First-principles data

| Crystal | Case | Theory | Remark | Result |
|---|---|---|---|---|
| amorphous In-Ga oxide (In:Ga = 1:1) | O atom (neighbours Ga at 1.82 Å (which has 4 O), In at 2.07 Å (5 O), In at 2.09 Å (6 O)), defect-free, quenched sample 7 | LAK ΔSCF on r2SCAN geometries | not checked against measurements; a learned potential made the glass | XPS chemical shift ΔEb of the O 1s level relative to its mean in the defect-free film 0.09 eV |
| a-HfO₂ on a-In₃GaZn₂O₈ | O atom (bonded to 1 H at 0.97 Å, 2 Hf at 2.17 to 2.27 Å and 1 Zn at 2.22 Å; bonded to the added H; 1.2 Å into the amorphous HfO2 from the interface) at an O vacancy with added H (charge +1; 0.4 Å into the amorphous HfO2 from the interface) in a stack | HSE06 ΔSCF | atoms' shifts narrowly missed their lab check; one small model of the interface; atoms move off their sites; the passivant doesn't stay bonded at the defect | O 1s XPS peak shift toward higher binding energy from the average position inside the amorphous HfO₂ before the defect is introduced 1.45 eV |
| amorphous oxide with a metal composition of In:Ga:Zn = 5:1:6 | O atom (neighbours Zn at 1.93 Å (which has 4 O), In at 2.13 Å (6 O), In at 2.20 Å (5 O); 2.59 Å from the defect) at interstitial H (charge -1; as H on metal; nearest metals In at 1.9 Å, In at 2.1 Å, Zn at 2.7 Å, Zn at 2.9 Å and In at 3.1 Å) | r2SCAN ΔSCF | not checked against measurements; a learned potential made the glass; usually not the lowest form at this charge; without the cell's charged background, about 0.2 eV higher per unit of positive charge | XPS chemical shift ΔEb of the O 1s level relative to its mean in the defect-free film -0.91 eV |
| m-zirconia | substitutional silicon on the zirconium site paired with substitutional tantalum on the zirconium site (Si_Zr–Ta_Zr), charge +1, atom: O with 1 Si at 1.69 Å and 3 Zr at 2.41 to 2.84 Å, 1.7 Å from the defect | HSE06 ΔSCF on r2SCAN geometries | such values missed their lab check | O 1s core-level shift relative to the same site in the perfect crystal 0.53 eV; O 1s BE shift referenced to the mean over O sites in the pristine host 0.78 eV |
| amorphous Al2O3 on amorphous In3GaZn2O8 | O atom (bonded to 2 Al at 1.77 to 1.87 Å and 1 In at 2.16 Å; 2.4 Å from the defect's centre; 0.6 Å into the amorphous Al2O3 from the interface) at an O vacancy (charge 0; 0.4 Å into the amorphous Al2O3 from the interface) in a stack | HSE06 ΔSCF | atoms' shifts narrowly missed their lab check; one small model of the interface | ΔEB(O 1s) relative to the same atom in the defect-free system -0.05 eV |
| monoclinic HfO2(001) on amorphous SiO2 | O atom (bonded to 4 Hf at 2.12 to 2.31 Å; 2.5 Å from the defect's centre; 5.2 Å into the monoclinic HfO2 from the interface) at an O vacancy (charge 0; 5.9 Å into the monoclinic HfO2 from the interface) in a stack | PBEsol ΔSCF on HSE06 geometries | atoms' shifts narrowly missed their lab check; one small model of the interface | ΔBE of O 1s (reference: mean line inside monoclinic HfO₂, defect absent) 0.40 eV; O 1s ΔBE, initial-state part (ref. mean line inside defect-free m-HfO₂) 0.48 eV; O 1s ΔBE, final-state part (ref. mean line inside defect-free m-HfO₂) -0.08 eV |
| Hf₀.₅Zr₀.₅O₂/SiO₂ bilayer on (001) silicon | O atom (bonded to 2 Si at 1.64 to 1.67 Å with an angle of 141°; 3.4 Å from the defect's centre; 1.0 Å into the amorphous SiO2 from the Si/SiO2 interface at the channel's upper face) at a Si dangling bond (backed by three Si) (charge 0; spin moment 1 μB; 0.6 Å into the Si from the Si/SiO2 interface at the channel's upper face) in a stack | PBEsol ΔSCF on HSE06 geometries | atoms' shifts narrowly missed their lab check; one small model of the interface; the mean of any spin-split line | shift in the oxygen 1s binding energy from its average in the interior of the amorphous SiO₂ on the channel's upper face in the structure without the defect -0.74 eV |
| A-lanthanum oxide | substitutional yttrium on the lanthanum site paired with substitutional yttrium on the lanthanum site (Y_La–Y_La), charge 0, atom: O with 2 Y at 2.24 to 2.33 Å and 2 La at 2.35 Å, 2.2 Å from the defect | PBEsol ΔSCF on r2SCAN geometries | such values missed their lab check | O 1s core-level shift relative to the same site in the perfect crystal 0.02 eV; O 1s BE shift referenced to the mean over O sites in the pristine host 0.15 eV |
| amorphous oxide with a metal composition of In:Ga:Zn = 4:2:3 | O atom (neighbours In at 2.00 Å (which has 5 O), In at 2.04 Å (5 O), In at 2.10 Å (5 O); 2.44 Å from the defect) at an O vacancy holding two H (charge 0; as two H on metals; the missing O was bonded to 1 In, 1 Ga and 2 Zn; nearest metals Ga at 1.6 Å, Zn at 1.9 Å, In at 2.5 Å, Zn at 2.7 Å and Zn at 3.4 Å) | HSE06 ΔSCF on r2SCAN geometries | not checked against measurements; a learned potential made the glass | XPS chemical shift ΔEb of the O 1s level relative to its mean in the defect-free film -0.51 eV |
| Si₂N₂O on (001) silicon | O atom (bonded to 2 Si at 1.65 to 1.66 Å with an angle of 131°; 0.7 Å from the defect's centre; 3.3 Å into the amorphous Si2N2O from the interface) at an N vacancy (charge 0; spin moment 1 μB; 2.7 Å into the amorphous Si2N2O from the interface) in a stack | r2SCAN ΔSCF on HSE06 geometries | atoms' shifts narrowly missed their lab check; one small model of the interface; the mean of any spin-split line; atoms move off their sites | O 1s XPS peak shift toward higher binding energy from the average position inside the amorphous Si₂N₂O before the defect is introduced 0.03 eV |
| non-crystalline Ga-Zn oxide of metal composition Ga:Zn = 1:1 | O atom (neighbours Ga at 1.80 Å (which has 4 O), Zn at 1.91 Å (4 O), Zn at 1.91 Å (4 O); 3.32 Å from the defect) at an O vacancy (charge +2; the missing O was bonded to 1 Ga and 2 Zn; nearest metals Zn at 2.5 Å, Zn at 2.5 Å, Ga at 2.8 Å, Ga at 3.1 Å and Ga at 3.4 Å) | HSE06 ΔSCF on r2SCAN geometries | not checked against measurements; a learned potential made the glass; includes a lasting rearrangement of the glass; without the cell's charged background, about 0.2 eV higher per unit of positive charge | XPS chemical shift ΔEb of the O 1s level relative to its mean in the defect-free film -0.30 eV |
| a-HfO₂ on a-Al₂O₃ | O atom (bonded to 4 Hf at 2.11 to 2.59 Å; 4.5 Å from the defect's centre; 3.4 Å into the amorphous HfO2 from the other interface) at an O vacancy (charge +1; spin moment 1 μB; 4.1 Å into the amorphous HfO2 from the interface) in a stack | r2SCAN ΔSCF on HSE06 geometries | atoms' shifts narrowly missed their lab check; one small model of the interface; the mean of any spin-split line; includes a wider rearrangement of the stack | O 1s XPS peak shift toward higher binding energy from the average position inside the amorphous HfO₂ before the defect is introduced -0.10 eV |